Calculated properties

When tetragonal ZrO2 (zirconia) (#137) (uniaxial [110] strain of +3.6%) is calculated with LDA, the energy relative to the unstrained cell is 18.92 meV/atom and the uniaxial stress, positive in tension is 15.61 GPa.